Calculated properties

When GaB$_2$As$_2$Sb in Imm2 is calculated with r2SCAN, the E$_f$ is 0.1 eV atom⁻¹.

When the calcium tin tungsten oxide CaSnWO$_6$ in P312 is calculated with HSE06, the E$_f$ is -2.2 eV atom⁻¹.